Calculated properties

At the LAK on r2SCAN geometries level, an O atom (bonded to 1 In and 2 Ga; 2.93 Å from the defect) at interstitial H (charge -1; as H on metal; nearest metals In at 1.8 Å, Ga at 1.9 Å, Ga at 3.2 Å, In at 3.3 Å and Ga at 3.7 Å) in amorphous In-Ga mixed oxide with a molar In-to-Ga ratio of 1:2 (remark: such values missed their lab check; a learned potential made the glass; usually not the lowest form at this charge) shows a ¹⁷O QCC (C_Q) of 4.24 MHz.
At the rev-vdW-DF2 level, cyclo[CCCH2CH2CCHCH2CH2]* + * → cyclo[CCCH2CH2CCCH2CH2]* + H* over Ir(211) (remark: this method missed its lab check; a much lower path may exist) shows an E_TS − E_IS, with the adsorbed reactant as initial state of 1.40 eV.
At the r2SCAN+rVV10//rev-vdW-DF2 level, the reaction Mo(C6H6)(CO)3(g) + 3/4 CH3CH(CH3)OH(g) → Mo(s) + 5/4 C6H6(g) + 3/4 CH3C(CH3)O(g) + 3/2 CO2(g) (remark: this method missed its lab check, putting depositions too far uphill) shows an electronic energy of reaction of -0.80 eV, a reaction Gibbs energy at 200 °C with all gaseous species at partial pressures of 1 bar of -1.90 eV, a reaction Gibbs energy at 300 °C with all gaseous species at partial pressures of 1 bar of -2.11 eV and a reaction Gibbs energy at 400 °C with all gaseous species at partial pressures of 1 bar of -2.33 eV.
According to harmonic transition-state theory on optB88-vdW//rev-vdW-DF2, the loss of one H atom from adsorbed WO(OH)Cl2 to the W(110) surface, leaving WO2Cl2* and H* (remark: the same calculation in rev-vdW-DF2 missed its lab check on barriers; a pose with a barely broken bond is lower) has a log10 of the reverse rate constant in s⁻¹ at 300 °C, per site at unit coverages of 1.4.
At the rev-vdW-DF2 level, the reaction Ni(CO)* → Ni* + CO* on Ni/Si-terminated NiSi(111) precovered with 13.0 Si per nm² (1.16 nm² surface supercell) (remark: this method puts whole depositions too far uphill) shows a reaction energy for separately adsorbed reactants and products of 1.01 eV.
According to scalar-relativistic MP2, an isolated pair of neutral Y and Ta atoms (lowest electronic state found, head-on collision, by centre-of-mass energy) (remark: not checked against measurements; lacks spin-orbit coupling, which matters here; far from CCSD(T), as second order isn't enough) has a r_min at 1 eV of 1.852 Å, a r_min at 3 eV of 1.761 Å, a r_min at 10 eV of 1.614 Å and a r_min at 30 eV of 1.422 Å.
According to r2SCAN meta-GGA, an O atom (bonded to 1 In, 1 Ga and 2 Zn; 3.73 Å from the defect) at interstitial H (charge -1; as a hydroxyl; nearest metals Zn at 2.2 Å, Zn at 2.3 Å, Ga at 2.4 Å, In at 2.7 Å and In at 3.0 Å) in amorphous InGaZnO4 (remark: not checked against measurements; a learned potential made the glass; it may ionize in a larger cell; metals trap two of the electrons, and in HSE06 such forms are almost never as stable as charge +1; includes a lasting rearrangement of the glass; without the cell's charged background, about 0.2 eV higher per unit of positive charge; with the core hole its sign may differ) has an initial-state ΔBE(O 1s) vs. the O mean in the defect-free film of -0.21 eV and a ΔE_B(O 1s, initial state) with respect to the same site in the defect-free cell of 0.00 eV.
According to scalar-relativistic MP2, an isolated pair of neutral S and Co atoms (lowest electronic state found, spin-unrestricted) (remark: less sure, as one determinant describes the pair poorly; unlike r2SCAN's) has a number of spin-up minus spin-down electrons with the atoms 0.35 Å apart of 3 and a number of spin-up minus spin-down electrons with the atoms 1.8 Å apart of 1.